Calculated properties

an O vacancy near the interface of amorphous Al2O3 on amorphous In3GaZn2O8, 4.2 Å into the amorphous In3GaZn2O8 from interface 2, at a site bonded to 3 In by HSE06 (remark: one site in one model; shallow levels aren't counted; the defect moves or rebonds away from this site; a lower structure may be missing) => thermodynamically stable charge state for all Fermi levels in the gap of amorphous In3GaZn2O8 2 e
reactant-side complex (gas-phase ligand exchange, Ga(CH3)3 + Al(CH3)2Cl → Ga(CH3)2Cl + Al(CH3)3), spin singlet by PBE0-D3(BJ)//ωB97X-D3(BJ) (remark: not checked against measurements) => 298 K enthalpy referenced to the isolated reactants -67.3 kJ mol⁻¹
the reaction Al(C2H5)2(Cp)* → Al(C2H5)2* + (Cp)* on Al-terminated γ-TiAl(110) by harmonic transition-state theory on r2SCAN+rVV10//rev-vdW-DF2 (remark: the same calculation in rev-vdW-DF2 missed its lab check on barriers; no saddle was found on the path; the slab's lower magnetic state isn't used; a reactant or product has no intact minimum; further bonds break past the saddle) => lg(k_fwd/s⁻¹) at 200 °C 10.5, lg(k_fwd/s⁻¹) at 300 °C 11.0, lg(k_fwd/s⁻¹) at 400 °C 11.4, log10 of the reaction probability per incident gas molecule at 300 °C 0.0
the fourth intermediate in the aqueous cleavage of the Ge-O bond of Ge(OH)F2-OGe(OH)3 (a cluster model of GeO2) by H3PO4, 3 further explicit waters, etchant at 1 mol/L, associative path; at this point: adduct by B3LYP-D4/C-PCM => distance between the central Ge and the leaving O 2.176 Å
aluminum nitride (AlN), interstitial C, at the global minimum of its migration energy profile by PBEsol (remark: a rival form or path lies close; not checked against measurements) => ΔV_rel (q = +2, EF = EV) 12.8 Å3, relaxation volume ΔV_rel of the +2 charge state, Fermi energy at the conduction band edge 26.0 Å3
polar orthorhombic (Pca21) ZrO2 with S on 3.12% of the anion sites, no applied stress, Zr32O62S2 model cell, single-domain crystal, axis convention: 1 the longest axis, 3 parallel to P on the fluorite-referenced branch by HSE06 (remark: not checked against measurements) => 33 component of the piezoelectric strain tensor d -2.3 pm/V, 31 component of the piezoelectric strain tensor d -3.5 pm/V, 32 component of the piezoelectric strain tensor d -3.0 pm/V, 15 component of the piezoelectric strain tensor d -3.6 pm/V, 24 component of the piezoelectric strain tensor d 8.5 pm/V, substrate-clamped piezoelectric response d33,f along c -4.30 pm/V
the reaction ScCp2Cl* + AlH2* → ScCp2* + AlH2Cl* on Al/Sc-terminated Al3Sc(111) by harmonic transition-state theory on r2SCAN+rVV10//rev-vdW-DF2 (remark: the same calculation in rev-vdW-DF2 missed its lab check on barriers) => 200 °C forward rate constant per site at unit coverages, log10(k/s⁻¹) 6.0, 300 °C forward rate constant per site at unit coverages, log10(k/s⁻¹) 7.1, 400 °C forward rate constant per site at unit coverages, log10(k/s⁻¹) 7.9, log10 of the reverse reaction rate per site in s⁻¹ at unit coverages and 300 °C 9.7
cyclo[CCCCHCH](ads) → CCHCHCC(ads) on the Al-terminated (100) surface of RuAl by harmonic transition-state theory on RPBE//rev-vdW-DF2 => lg(k_fwd/s⁻¹) at 200 °C -3.7, lg(k_fwd/s⁻¹) at 300 °C -0.7, lg(k_fwd/s⁻¹) at 400 °C 1.4, log10 of the reverse rate constant in s⁻¹ at 300 °C 4.9
amorphous Al2O3 with 7.2 OH per nm², F atom (bonded to Si, and to Al of the surface) of intact adsorbed SiMe3F, coverage 0.90 per nm² by r2SCAN ΔSCF on r2SCAN+rVV10 geometries (remark: its lab check passed, but had no case like this; one small patch, and a learned potential made the glass; the surface is metastable, as it has a lower form) => EB(F 1s) (adsorbate-free surface E_vac = 0, calibrated to one experimental line) 692.71 eV
InGaZnO4 (R3m) with F on 2.78% of the O sites (1.4×10²¹ cm⁻³), crystal with Ga and Zn in separate layers, periodic array of neutral dopants, site beside 1 Ga and 3 Zn, at the undoped r2SCAN lattice, site symmetry m, no spin-orbit coupling by HSE06 on r2SCAN geometries (remark: this method missed its lab check; another form is close in energy, and other methods may prefer it) => theoretical bandgap shift upon doping, measured between the host-like band edges -0.101 eV
reaction MoF2Cl4(g) → MoFCl4(g) + F(g) by PBE0-D3(BJ)//ωB97X-D3(BJ) (remark: not checked against measurements) => dissociation energy at 0 K 2.81 eV
gas-phase reaction Al(N(CH3)2)2(CH3O) → AlH(N(CH3)2)(CH3O) + CH3NCH2 by ωB97M(2)//PBE0-D3(BJ) (remark: not checked against measurements) => reaction enthalpy at 298 K 160.6 kJ mol⁻¹
amorphous InGaZnO4 cooled from the melt at 3 K/ps, O atom (neighbours Ga at 1.83 Å (which has 3 O), Zn at 1.99 Å (4 O), In at 2.11 Å (5 O); 2.91 Å from the defect) at an O vacancy (charge +1; the missing O was bonded to 1 In, 1 Ga and 2 Zn; nearest metals Ga at 1.9 Å, Zn at 2.0 Å, Zn at 2.3 Å, In at 2.5 Å and Zn at 3.0 Å) by LAK on r2SCAN geometries (remark: a learned potential made the glass; this form is never the stable one in HSE06) => site-projected s spin magnetisation (PAW sphere) 0.007 electrons, atomic p spin population (PAW sphere) 0.072 electrons
aqueous cleavage of the In-O bond of In(OH)2(H2O)-OGa(OH)2(H2O) (a cluster model of an oxide of In, Ga, Zn or Sn, such as IGZO or ITO) by HF2⁻, plus 3 explicit H2O, etchant conc. 1 M, route beginning with attachment of the incoming group to the metal by ωB97M-V/SMD//B3LYP-D4 (remark: this method missed its lab check; includes the metal's uptake of water; the metal may hold too few waters; forms with a further bridge, which can be much lower, were left out) => ΔE_elec of the reactant complex vs. separated reactants -133.5 kJ mol⁻¹, electronic energy of the first transition state relative to the separated reactants (In-F forms and In-O breaks) -109.2 kJ/mol, electronic energy change from the separated reactants to the first intermediate (metal bearing a new group other than water, bond still intact) -153.7 kJ mol⁻¹, ΔEel(TS2, In–F formation) vs. separated reactants -118.9 kJ mol⁻¹, electronic energy of the second reaction intermediate referenced to the free reactants (before bond cleavage, metal bearing a new non-water ligand) -161.1 kJ mol⁻¹, relative electronic energy of TS3 (In-O scission, separated reactants set to zero) -121.2 kJ mol⁻¹
pre-reaction complex for the gas-phase abstraction reaction AlCl3 + H → AlCl2 + HCl, spin-1/2 state by r2SCAN-D4//ωB97X-D3(BJ) (remark: not checked against measurements) => 298 K enthalpy referenced to the isolated reactants -26.1 kJ mol⁻¹
Si-Si bond cleavage in SiH2(SiH3)-SiH3 (a cluster model of silicon) by HF2⁻ in aqueous solution, 3 additional explicit water molecules, 1 M etchant, associative pathway, not the lowest path found by LC-ωPBE-D3(BJ)/SMD//B3LYP-D4 (remark: this method missed its lab check) => effective activation Gibbs energy at 25 °C (maximum rise above the lowest preceding minimum, reactants included) 125.5 kJ mol⁻¹
dipolar dissociation (DD) channel e⁻ + Sn(NH2)4 → [NH2]⁻ + [Sn(NH2)3]⁺ + e⁻ (gas phase) by B2GP-PLYP-D3(BJ)//ωB97X-D3(BJ) (remark: not checked against measurements; a structure keeps a stray imaginary mode) => thermochemical threshold Eth(0 K) 9.02 eV
diamond-cubic Ge (Fd-3m), N on Ge's site next to Sn on Ge's site, at the measured lattice, charge +1, atom: Ge with 1 N at 2.09 Å and 3 Ge at 2.49 to 2.52 Å, 2.1 Å from the defect by r²SCAN => Ge Bader charge q (ground state) 0.37 e, Ge Bader charge variation ΔQ with respect to the perfect lattice 0.37 e
SiBrN(CH3)2 adsorbed on Si-terminated ZrSi2(021) (axes c < a < b) by rev-vdW-DF2 => net atoms-in-molecules (AIM) charge of the adsorbate -0.14 e, work-function difference between the surface with and without the adsorbate, one adsorbate per 0.92 nm² -0.43 eV, highest harmonic wavenumber of the adsorbate 2984 1/cm
zinc-blende aluminum phosphide, substitutional Na on the Al site by r2SCAN with HSE06 band edges + a polaron self-interaction correction (remark: such peaks were too low in GaN) => emission maximum assuming radiative electron capture by a center of charge -1 0.47 eV
dehydrated a-SiO2 (strained, exposed Si sites, 1.4 free OH nm⁻²), O atom (bonded to S) of intact adsorbed MeSO3H, θ = 0.69 nm⁻² by HSE06 ΔSCF on r2SCAN+rVV10 geometries (remark: not checked against measurements; one small patch, and a learned potential made the glass; the surface is metastable, as it has a lower form; at best metastable, as a reacted form is lower) => O 1s BE shift (ref. S-bonded O in MeSO3H gas) 0.52 eV
asymmetric 83° grain boundary (0 1 -3)/(-5 6 7) in D022 Al3Ti by LAK + Landauer transport (remark: the same calculation in r2SCAN missed its lab check on pure metals' clean boundaries; a form of nearly equal energy has another resistance) => resistance-area product 2.45 fΩ m², ⟨R⟩ for electrons impinging from the (0 1 -3) grain 56.4 %, ⟨R⟩ for electrons impinging from the (-5 6 7) grain 55.5 %, G/A (Landauer) 0.2285 ×10¹⁵ S/m²
O-deficient, Ba-doped monoclinic HfO2 (P21/c), 3.12% of cation sites holding Ba and 1.56% of O sites empty for charge neutrality, in-plane lattice fixed to the polar phase's (111) plane at +1% biaxial strain, most stable orientation of this phase, one Hf31BaO63 special quasirandom structure by r²SCAN (remark: not checked against measurements) => pseudocubic lattice parameter, shortest axis 4.938 Å, median of the three pseudocubic lattice parameters 5.113 Å, longest pseudocubic axis 5.300 Å
tungsten (W) (Pm-3n, cubic), vacancy-assisted Co migration, replacing tungsten, with a tungsten-site vacancy as its partner by optB86b-vdW on r2SCAN geometries (remark: the same calculation in r2SCAN missed its lab check on differences between solutes) => Ea for diffusion, equilibrium cv 6.30 eV, diffusion activation energy at constant vacancy concentration 2.69 eV